## C5H3Br2N in Pnma
r²SCAN+rVV10 shifted to the HSE06 gap results
refractive index at long wavelengths: 1.86
electronic permittivity: 3.45
refractive index at 589 nm: 1.91
birefringence at long wavelengths: 0.460
birefringence at 589 nm: 0.511
Abbe number: 24

## K2HgThI6 in R3
r²SCAN+rVV10 results
volume: 49.0 Å³/atom

## VNi6Rh in Amm2
r2SCAN meta-GGA results
formation energy: -0.06 eV/atom

## PrAgAs2 in Pnma
r2SCAN meta-GGA results
states at the Fermi level per eV per atom of its element (Pr 5d): 0.096
states at the Fermi level per eV per atom of its element (Ag 4d): 0.034
states at the Fermi level per eV per atom of its element (As 4s): 0.012
states at the Fermi level per eV per atom of its element (As 4p): 0.15